Computed values

Within r²SCAN, F on O's site in amorphous InGaZnO4 (charge -1, as a fluoride ion, with two electrons trapped near it, with F bonded to Ga at 2.03 Å, In at 2.11 Å) (remark: a learned potential made the glass; in a larger cell the conduction band may take its electrons) is found to have a highest harmonic wavenumber of the defect's atoms, with the host held of 394 cm-1 and a Bader charge of that F of -0.77 e.